Simulation summary

According to r2SCAN, bismuth indate (space group Pna21) has a minimum frequency of the Γ-point optical and cell-doubling zone-boundary phonons (r2SCAN) of 45 cm-1. At the r2SCAN level, AgCuZnSnTe4 (space group I-4) shows a minimum frequency of the Γ-point optical and cell-doubling zone-boundary phonons (r2SCAN) of 30 cm-1.